When potassium hexabromoosmate (K2OsBr6) (C2/m) is calculated with r2SCAN+rVV10, the number of 3p electrons per potassium atom in filled states is 6.0, the band center ε_3p − E_VBM of occupied K states is -13.37 eV, the number of 5d electrons per osmium atom in filled states is 6.3, the band center ε_5d − E_VBM of occupied Os states is -3.33 eV, the number of 4p electrons per bromine atom in filled states is 5.4 and the band center ε_4p − E_VBM of occupied Br states is -2.86 eV.
We ran r2SCAN+rVV10 on GeF2 (C2/c) and found that its number of 4s electrons per germanium atom in filled states is 1.7, its band center ε_4s − E_VBM of occupied Ge states is -4.14 eV, its number of 4p electrons per germanium atom in filled states is 1.0, its band center ε_4p − E_VBM of occupied Ge states is -3.59 eV, its number of 2p electrons per fluorine atom in filled states is 5.6 and its band center ε_2p − E_VBM of occupied F states is -4.34 eV.
We ran r2SCAN+rVV10 on NdAuSb2 (P4/nmm) and found that its number of 5d electrons per neodymium atom in filled states is 2.4, its Nd 5d-band center vs. E_F (occupied states) is -2.70 eV, its number of 5d electrons per gold atom in filled states is 9.7, its Au 5d-band center vs. E_F (occupied states) is -4.80 eV, its number of 5s electrons per antimony atom in filled states is 1.6 and its Sb 5s-band center vs. E_F (occupied states) is -9.47 eV.
We ran r²SCAN on SrP2TeO8 (P21/c) and found that its number of 2p electrons per oxygen atom in filled states is 5.0 and its band center ε_2p − E_VBM of occupied O states is -2.78 eV.